| compound | symmetry | system | theory | atomic volume [Å³ per atom] |
|---|---|---|---|---|
| Hf3O4 | P-6m2 | - | r2SCAN | 15.7 |
| Fe2PdAg | P4/mmm | - | r2SCAN | 14.1 |
| CoCu2As4 | P2/c | no spin | r2SCAN+rVV10 | 16.6 |
| K2AgCuF6 | P21/c | - | r2SCAN+U+rVV10 | 14.4 |
| NiV2Cl6 | C2/m | - | r2SCAN+U | 22.4 |
| TiO(CO3) | P212121 | - | r2SCAN+rVV10 | 11.2 |
| ScV2Ge | P4mm | - | r2SCAN | 16.4 |
| Y2Cr3Ge | C2 | - | r2SCAN | 20.0 |